Simulation summary

Mn2CoZn (P4mm) by PBEsol (remark: doubtful) -> near-Fermi-level density of states (DOS, window half-width ≈ 0.2 eV) 0.928 states/eV per atom, Fermi velocity averaged over the Fermi surface 1.391 10⁵ m/s, spin polarization near EF 63.37 %, maximum local spin moment 2.236 μ_B
CaY2As2 (P4/mbm), (100) surface, 3.9 Å film by r2SCAN -> near-Fermi-level density of states (DOS, window half-width ≈ 0.2 eV) 1.308 states/eV per atom
NbRu3, thin (0001)-oriented layer, thickness ≈ 9 Å, Cu substituted for the outermost Ru by HSE06 -> near-Fermi-level density of states (DOS, window half-width ≈ 0.2 eV) 0.569 states/eV per atom
Sc2FeCo3, (10-10) film, about 8 Å thick (on the ordered crystal's own axes) by HSE06 -> near-Fermi-level density of states (DOS, window half-width ≈ 0.2 eV) 0.317 states/eV per atom, spin polarization near EF 21.19 %, maximum local spin moment 2.983 μ_B
CaRh2B2(010) (Fddd), 9.2 Å thick layer by rMS-RPBEl -> near-Fermi-level density of states (DOS, window half-width ≈ 0.2 eV) 0.371 states/eV per atom
CrB-type yttrium monosilicide(001), 5.7 Å thick layer by r²SCAN+D3(BJ)-ATM -> near-Fermi-level density of states (DOS, window half-width ≈ 0.2 eV) 1.106 states/eV per atom
Ni2CuIn(100) (I4/mmm), 3.8 Å thick layer by optB88-vdW -> near-Fermi-level density of states (DOS, window half-width ≈ 0.2 eV) 1.308 states/eV per atom
V10Mn (C2/m), (001) surface, 4.9 Å film by r2SCAN (remark: doubtful) -> near-Fermi-level density of states (DOS, window half-width ≈ 0.2 eV) 0.771 states/eV per atom, spin polarization near EF -8.96 %, maximum local spin moment 2.260 μ_B
Hf4AlP(100) (I422), 13.1 Å thick layer by PBEsol -> near-Fermi-level density of states (DOS, window half-width ≈ 0.2 eV) 0.592 states/eV per atom
GdScGe (I4/mmm), (100) surface, 4.2 Å film by HSE12s (remark: doubtful) -> near-Fermi-level density of states (DOS, window half-width ≈ 0.2 eV) 0.494 states/eV per atom, spin polarization near EF 97.05 %
Hf4NbC2N3(010) (Cm), 9.0 Å thick layer by r²SCAN+D3(BJ) -> near-Fermi-level density of states (DOS, window half-width ≈ 0.2 eV) 0.308 states/eV per atom
SrNiGe2(100) (Cmmm), 10.3 Å thick layer by HSE06 -> near-Fermi-level density of states (DOS, window half-width ≈ 0.2 eV) 0.364 states/eV per atom
WRu2Al(110) (P4/mmm), 4.2 Å thick layer by vdW-DF2 -> near-Fermi-level density of states (DOS, window half-width ≈ 0.2 eV) 0.662 states/eV per atom
WAg(100) (Cmme), 4.7 Å thick layer by r²SCAN+SOC -> near-Fermi-level density of states (DOS, window half-width ≈ 0.2 eV) 0.631 states/eV per atom
Au2Ga5(001) (C2/c), 4.9 Å thick layer by r2SCAN (remark: doubtful) -> near-Fermi-level density of states (DOS, window half-width ≈ 0.2 eV) 0.378 states/eV per atom
RuFeIrSi(110) (F-43m), 8.3 Å thick layer by HSE06 -> near-Fermi-level density of states (DOS, window half-width ≈ 0.2 eV) 0.354 states/eV per atom, spin polarization near EF 8.76 %, maximum local spin moment 3.675 μ_B
Ca4AuZn (P4/mmm) by HSE06 -> near-Fermi-level density of states (DOS, window half-width ≈ 0.2 eV) 0.606 states/eV per atom
ScHf2Zr3N6 (C2/m), (010) surface, 14.4 Å film by HSE06 -> near-Fermi-level density of states (DOS, window half-width ≈ 0.2 eV) 0.313 states/eV per atom
Ba4Ag2O (P21/m), (100) surface, 14.6 Å film by r2SCAN -> near-Fermi-level density of states (DOS, window half-width ≈ 0.2 eV) 0.701 states/eV per atom
BaPdAg2In4(10-10) (R-3m), 4.0 Å thick layer by HSE06 -> near-Fermi-level density of states (DOS, window half-width ≈ 0.2 eV) 0.530 states/eV per atom
SrAg5In, (100) film, about 7 Å thick by HSE06 -> near-Fermi-level density of states (DOS, window half-width ≈ 0.2 eV) 0.292 states/eV per atom
MgLaSc2Pd4(11-20) (R-3m), 11.4 Å thick layer by PBEsol -> near-Fermi-level density of states (DOS, window half-width ≈ 0.2 eV) 0.736 states/eV per atom
PdPtGe(100) (I-4m2), 9.9 Å thick layer by PBEsol -> near-Fermi-level density of states (DOS, window half-width ≈ 0.2 eV) 0.448 states/eV per atom
Ta3V3Rh2 (R32), (10-10) surface, 6.0 Å film by HSE06 -> near-Fermi-level density of states (DOS, window half-width ≈ 0.2 eV) 0.661 states/eV per atom
Ru2Si (C2/m), (100) surface, 19.4 Å film by MGGAC -> near-Fermi-level density of states (DOS, window half-width ≈ 0.2 eV) 0.683 states/eV per atom
Pd4Ag3(001) (I4/mmm), 14.0 Å thick layer by r²SCAN+D3(BJ)-ATM -> near-Fermi-level density of states (DOS, window half-width ≈ 0.2 eV) 0.773 states/eV per atom
TiAu4 (I4/m), (100) surface, 9.7 Å film by r²SCAN+SOC -> near-Fermi-level density of states (DOS, window half-width ≈ 0.2 eV) 0.596 states/eV per atom
dicalcium cuprate(100) (Immm), 8.1 Å thick layer by HSEsol -> near-Fermi-level density of states (DOS, window half-width ≈ 0.2 eV) 0.200 states/eV per atom
BaSr2Zn(110) (P4/mmm), 11.2 Å thick layer by SOGGA -> near-Fermi-level density of states (DOS, window half-width ≈ 0.2 eV) 1.245 states/eV per atom
TaRh2Ni (I4/mmm) by AM05 -> near-Fermi-level density of states (DOS, window half-width ≈ 0.2 eV) 1.021 states/eV per atom, Fermi velocity averaged over the Fermi surface 3.123 10⁵ m/s
La3Y2, (10-11) film, about 9 Å thick ({733} on the underlying cubic axes), with Lu for the outermost Y by PBEsol -> near-Fermi-level density of states (DOS, window half-width ≈ 0.2 eV) 1.679 states/eV per atom
TaFeGe (P6_3mc) by HSEsol -> near-Fermi-level density of states (DOS, window half-width ≈ 0.2 eV) 0.303 states/eV per atom, spin polarization near EF -18.23 %, maximum local spin moment 2.434 μ_B